Computed values

| crystal | system | functional | remark | result |
|---|---|---|---|---|
| Sn2 cluster adsorbed on graphene | minimum-energy surface-parallel geometry | r²SCAN+rVV10 | - | minimum intra-cluster Sn-Sn bond length 2.76 Å; shortest distance to a surface C atom 3.52 Å; net Bader charge of the cluster 0.06 e; cluster-projected net spin moment, Hirshfeld scheme 1.8 μB; adhesion energy from a single-point free-cluster reference at the supported geometry (positive if bound) 0.39 eV |
| a 4-atom Sn cluster on W(110) | lowest heaped or upright form | r²SCAN+rVV10 | - | minimum intra-cluster Sn-Sn bond length 2.91 Å; shortest distance to a surface W atom 2.68 Å; net Bader charge of the cluster -0.10 e; cluster-projected net spin moment, Hirshfeld scheme 0.0 μB; adhesion energy from a single-point free-cluster reference at the supported geometry (positive if bound) 9.71 eV |
| Sn_6 cluster on 1L-MoS₂ | energetically preferred 3D or upright adsorption geometry | r²SCAN+rVV10 | - | minimum intra-cluster Sn-Sn bond length 2.88 Å; shortest distance to a surface S atom 3.40 Å; net Bader charge of the cluster 0.20 e; cluster-projected net spin moment, Hirshfeld scheme 0.0 μB; adhesion energy from a single-point free-cluster reference at the supported geometry (positive if bound) 0.70 eV |
| Sn_4/TiN(111)-Ti (clean surface, Ti-terminated) | minimum-energy surface-parallel geometry | PBEsol | includes a change of the slab's own moment; the slab's magnetism may be an artefact | minimum intra-cluster Sn-Sn bond length 2.97 Å; shortest distance to a surface Ti atom 2.73 Å; net Bader charge of the cluster -2.09 e; cluster-projected net spin moment, Hirshfeld scheme 0.0 μB; adhesion energy from a single-point free-cluster reference at the supported geometry (positive if bound) 11.81 eV |
| Sn_4/GaN(10-10) (clean surface) | minimum-energy surface-parallel geometry | r²SCAN+rVV10 | - | minimum intra-cluster Sn-Sn bond length 2.99 Å; shortest distance to a surface N atom 2.21 Å; net Bader charge of the cluster 1.56 e; cluster-projected net spin moment, Hirshfeld scheme 0.0 μB; adhesion energy from a single-point free-cluster reference at the supported geometry (positive if bound) 8.70 eV |
| Sn_5 cluster on α-cristobalite SiO₂(101) with 4.9 single silanols per nm² | minimum-energy surface-parallel geometry | r²SCAN+rVV10 | the flat form isn't level | minimum intra-cluster Sn-Sn bond length 2.73 Å; shortest distance to a surface H atom 2.99 Å; net Bader charge of the cluster 0.19 e; cluster-projected net spin moment, Hirshfeld scheme 0.0 μB; adhesion energy from a single-point free-cluster reference at the supported geometry (positive if bound) 0.75 eV |
| a 5-atom Sn cluster on Ti(0001) | lowest heaped or upright form | PBEsol | the program warned about an electronic state; the slab's magnetism may be an artefact | minimum intra-cluster Sn-Sn bond length 2.89 Å; shortest distance to a surface Ti atom 2.59 Å; cluster-projected net spin moment, Hirshfeld scheme 0.0 μB; adhesion energy from a single-point free-cluster reference at the supported geometry (positive if bound) 12.64 eV |
| cluster of 5 Sn atoms on Mo(110) | minimum-energy surface-parallel geometry | r²SCAN+rVV10 | - | minimum intra-cluster Sn-Sn bond length 2.99 Å; shortest distance to a surface Mo atom 2.74 Å; net Bader charge of the cluster -0.35 e; cluster-projected net spin moment, Hirshfeld scheme 0.0 μB; adhesion energy from a single-point free-cluster reference at the supported geometry (positive if bound) 14.18 eV |